Within detailed balance with unit sticking on rev-vdW-DF2, HN(CH3)2* on Si-terminated HfSi(210) (cell axes b < c < a) (remark: this method missed its lab check on binding energies) is found to have a log10 of the desorption rate constant in s⁻¹ at 200 °C of 1.4, a log10 of the desorption rate constant in s⁻¹ at 300 °C of 4.0 and a log10 of the desorption rate constant in s⁻¹ at 400 °C of 5.8.
the gas-phase reaction Al(CH3)3 + SiF(OSiH3)3 → Al(CH3)2F + Si(CH3)(OSiH3)3 (second reactant: a molecular model of a fluoride; surface modeled: silica) was studied in PW6B95-D3(BJ)//ωB97X-D3(BJ) (remark: not checked against measurements), where its ΔH_rxn at 298 K equals -55.6 kJ/mol.
An inhibitor layer of butylsilane (bound by SiH3(nBu) → SiC4H10* + H2) on bare (0001) face of ruthenium (1.57 nm² cell) was studied in optB88-vdW//r²SCAN+rVV10 (remark: r2SCAN+rVV10 missed its lab check on layers' densities and losses; some protons have moved), where its coverage at saturation, defined by site exhaustion or by further molecules gaining over 2.0 eV less than the first equals 6.3 molecules per nm².
Within r²SCAN+rVV10//rev-vdW-DF2, the reaction Si2Cl6(a) → SiCl2SiCl3(a) + Cl(a) on IrSi(011), Si termination, b < a < c axis convention (remark: not checked against measurements) is found to have a reaction energy at infinite separation of the adsorbed species of -2.12 eV.
Within transition-state theory on rev-vdW-DF2//r²SCAN+rVV10, the reaction HfCp(NMe2)3 → Hf(C5H5)(NMe2)2* + NMe2* (HfCp(NMe2)3 = (cyclopentadienyl)tris(dimethylamido)hafnium) at a full inhibitor layer of butanethiol (bound by BuSH → C4H9* + S* + ½ H2; 2.7 per nm²) on bare (110) face of tungsten (1.48 nm² cell, gas at 10 Pa) (remark: not checked against measurements; an unconfirmed saddle; the inhibitors move aside, over an unknown barrier; with estimated vibrations) is found to have a common logarithm of the forward reaction rate coefficient (per second, from the adsorbed state) at 250 °C of -11.8.
The etch step (*O)SiF3 + HBr(g) → *OH + SiBrF3(g) (HBr breaking the last Si-O back bond; once the site has reacted with 2 HF) on SiO2 (amorphous, OH surface density 4.1/nm²) (at the Si that starts bonded to F at 1.56, F at 1.57, F at 1.57 and O at 1.60 Å, whose 1.60 Å bond breaks, 1.45 nm² cell) was studied in RPBE//r²SCAN+rVV10 (remark: r2SCAN+rVV10 missed its lab check on barriers; a lower path may exist; one patch of a glass that a learned potential made; one site of one small amorphous model; the surface is metastable, as it has a lower form), where its energy barrier from the adsorbed reactants to the transition state equals 1.22 eV, its transition-state energy relative to the separated reactants equals 1.22 eV and its reverse activation energy relative to the adsorbed products equals 1.04 eV.
subsurface H_i beneath Ni/Si-terminated NiSi(111) (axes b < a < c, the most weakly bound atom of an adsorbed layer of 10.4 H atoms/nm² (8 per cell), with the others left on the surface, most stable site up to 2.15 Å deep) was studied in r²SCAN+rVV10 on rescaled rev-vdW-DF2 geometries (remark: the same calculation in rev-vdW-DF2 missed its lab check on pure metals; reference state: metastable, as a structure with two adatoms bonded lies lower), where its energy difference ΔE with respect to H at the surface adsorption site equals 0.51 eV.
An In atom (neighbours O at 2.06, 2.11, 2.21, 2.22, 2.26 and 2.42 Å; nearest metal Ga at 3.09 Å; 4.48 Å from the defect) at an O vacancy (charge +1; the missing O was bonded to 1 In and 2 Ga; nearest metals Ga at 1.7 Å, In at 1.8 Å, Ga at 2.8 Å, Zn at 3.3 Å and Ga at 3.4 Å) in amorphous In-Ga-Zn-O (In:Ga:Zn = 1:2:1) was studied in LAK on r²SCAN geometries (remark: a learned potential made the glass; this form is never the stable one in HSE06), where its integrated s spin density within the atom's PAW sphere equals 0.001 electrons, its np↑ − np↓ within the atomic PAW sphere equals 0.000 electrons and its net spin of d character in the atom's projector augmented-wave sphere equals 0.000 electrons.